Calculated properties

| crystal | symmetry | method | result |
|---|---|---|---|
| triclinic Ge3Si13 | P1, triclinic | r2SCAN shifted to the HSE06 gap | long-wavelength refractive index 3.39; clamped-ion dielectric permittivity ε(∞) 11.5; refractive index n (λ = 589 nm) 3.86; Δn (long-wavelength limit) 0.001; birefringence at 589 nm 0.007; lowest photon energy with direct absorption coefficient α_dir ≥ 1 μm⁻¹ 2.63 eV |
| cubic BaSrYNbO6 | F-43m, cubic | hybrid DFT (HSE06) | calculated smallest direct band-gap energy Eg,dir 4.51 eV; calculated Eg^SOC 4.48 eV |
| triclinic Sr4ZrN4 | P-1, triclinic | DFT (r2SCAN) | EFG Vzz (Zr) -7.08 ×10²¹ V/m²; ηQ(Zr) 0.45; magnitude of CQ(Zr) 30.1 MHz; highest pure quadrupole resonance frequency of zirconium 8.72 MHz |
| Hf3Ga | Cmcm | DFT (r2SCAN) | mean Bader atomic volume of hafnium 19.9 Å^3; mean Bader atomic volume of gallium 22.4 Å^3 |
| rhombohedral Lu2GeI2 | R-3m, rhombohedral | r2SCAN+rVV10 | average net Bader charge per Lu atom 1.74 e; average net Bader charge per Ge atom -2.09 e; average net Bader charge per I atom -0.70 e |
| monoclinic BiFe2Cl8 | C2/m, monoclinic | r2SCAN+U+rVV10 | valence-band separation Ev1 − Ev2 within the VBM spin channel 1.14 eV |
| orthorhombic MnZn2H5 | Imm2, orthorhombic | r2SCAN shifted to the HSE06 gap | a-axis refractive index at 589 nm 2.46; refractive index nb at 589 nm 2.45; refractive index at 589 nm for light polarized along c 2.43 |
| Ba2Au5Ga3 | Ibam | DFT (r2SCAN) | Ga 4p electron count per atom (filled states) 2.5; occupied Ga 4p band centre relative to EF -3.11 eV |